Computed values

O vacancy with added 2 F near the interface of SiO2 on Si(001) (model 3), 0.3 Å into the Si from interface 1; HISS (remark: one site in one model; a metastable level in HSE06; the same calculation in HSE06 missed its lab check); transition level above valence band of Si (+2/+1): 0.32 eV